crystal  symmetry  case  theory  remark  result
Ru (0001), bare  -  reaction RuO4 → RuO3* + O* at a full inhibitor layer of (dimethylamino)trimethylsilane (bound by SiMe3(NMe2) → SiC5H14N* + ½ H2; 1.9 per nm²), 1.57 nm² cell  optB88-vdW//r2SCAN+rVV10  not checked against measurements; from a constrained structure, not a true saddle; the inhibitors move aside, over an unknown barrier  transition-state energy referenced to the reactants at infinite separation -3.96 eV; change in transition-state energy due to the inhibitor (inhibited − uninhibited, most favorable site on each) 0.60 eV
bare W(110)  -  Ti atom (in C8H23N4Ti; bonded to H and 4 N) of reacted Ti(NMe2)4 (split into C8H23N4Ti (on W) and H (on W)), coverage 0.88 per nm²  RPBE ΔSCF on r2SCAN+rVV10 geometries  not checked against measurements; other products may be lower; less sure for a transition metal in a compound  core-level Ti 2p3/2 binding-energy shift (relative to Ti bonded to 4 N in gaseous Ti(NMe2)4, after adding the adsorbate-free surface's work function) -0.85 eV
wurtzite-structure AlN containing 8.33 at.% calcium and 8.33 at.% silicon relative to total cations  -  (0001) film at -3% biaxial strain, one quasi-random Al40Ca4Si4N48 cell, single domain  DFT (PBEsol)  not checked against measurements  e33 piezoelectric coefficient 1.01 C/m²; e31 piezoelectric coefficient -0.69 C/m²; e15 piezoelectric coefficient -0.64 C/m²; e31,f -0.99 C/m²
reaction Cu(acac)* + H* → Cu* + Hacac* on Cu(111)  -  Hacac: acetylacetone (enol), acac: acetylacetonate  r2SCAN+rVV10//rev-vdW-DF2  the same calculation in rev-vdW-DF2 missed its lab check; the saddle is only one stage's, and another may be higher; DFT didn't follow the whole path  reaction barrier referenced to the separately adsorbed reactants 1.24 eV
W_6 on the (101) surface of α-cristobalite SiO2 bearing 4.9 Cl atoms per nm²  -  lowest form found, unreacted with the surface  rev-vdW-DF2  the same calculation in r2SCAN+rVV10 missed its lab check; rests on an intact structure that is metastable against reacting with the surface  energy gain per atom on clustering of isolated adatoms (positive if clustering is favorable) 4.85 eV; formation energy per atom relative to the bulk metal 3.57 eV; average energy per atom needed to remove all atoms of the cluster from the surface to vacuum as free atoms 5.16 eV; fragmentation energy into adsorbed clusters of 4 and 2 atoms 6.90 eV; fragmentation energy into adsorbed clusters of 3 and 3 atoms 8.05 eV
orthorhombic titanium disilicide  Fddd, orthorhombic  C54 structure, axes b < a < c, in uniaxial strain normal to (001), lateral lattice held  RPBE  past the first instability in r2SCAN  tensile Cauchy stress σ at a strain of 12% 25.1 GPa; tensile Cauchy stress σ at a strain of 15% 26.7 GPa; tensile Cauchy stress σ at a strain of 18% 27.8 GPa; tensile Cauchy stress σ at a strain of 21% 28.4 GPa; tensile Cauchy stress σ at a strain of 24% 28.4 GPa; tensile Cauchy stress σ at a strain of 27% 27.8 GPa
silicon adatom on a free-standing trigonal-prismatic (2H) MoS2 monolayer  -  -  r2SCAN+rVV10 with spin–orbit coupling  such values missed their lab check  (2+/+) defect level above the top of the valence band 0.15 eV; (2+/+) defect level below the bottom of the conduction band 1.57 eV; defect level ε(+2/+1) with respect to the vacuum level -5.97 eV; (+/0) defect level above the top of the valence band 0.90 eV; (+/0) defect level below the bottom of the conduction band 0.83 eV; defect level ε(+1/0) with respect to the vacuum level -5.23 eV
gaseous SnF(NH2)3  -  name: triamidofluorotin  ωB97X-D3(BJ)  -  stockholder (Hirshfeld) charge on Sn 0.74 e; stockholder (Hirshfeld) charge on F -0.33 e; q_Hirshfeld per amido ligand -0.14 e
electron-impact dissociative attachment of PdOBr gas forming PdO and Br⁻  -  -  ωB97M-V//ωB97X-D3(BJ)  not checked against measurements  minimum energy thermochemically required for the reaction at 0 K -0.97 eV
hexagonal SnNb3S6  P63/mcm, hexagonal  r2SCAN structure  HSE06 + Boltzmann transport with a constant mean free path  the same calculation in r2SCAN missed its lab check; so anisotropic that a polycrystal's value can lie far from the mean; numerically unsure, as it hardly conducts in one direction  apparent Hall density at T = 295 K based on the magnitude of the average RH 0.508 ×10²² cm⁻³
gaseous BeF⁻  -  singlet, anion of: beryllium monofluoride  ωB97X-D3(BJ)  -  beryllium–fluorine distance 1.427 Å
gaseous PtCl2(CO)2  -  name: dicarbonyldichloroplatinum  ωB97X-D3(BJ)  -  stockholder (Hirshfeld) charge on Pt 0.35 e; q_Hirshfeld per Cl atom -0.27 e; net Hirshfeld charge of each carbonyl (CO) ligand 0.10 e